Calculated properties

calcium stannate (space group R-3, rhombohedral), -1% (0001) biaxial strain
functional: HSE06+BSE
index of refraction at 589 nm (excitons included): 2.005

YSH (space group P-6m2, hexagonal)
functional: HSE06+BSE
index of refraction at 589 nm (excitons included): 3.041

GaAl3N4 (space group R3m, rhombohedral)
functional: G0W0+BSE
index of refraction at 589 nm (excitons included): 2.234

strontium gallate (space group P21/m, monoclinic), constrained to the SrIn2O4 lattice
functional: HSE06+BSE
index of refraction at 589 nm (excitons included): 2.109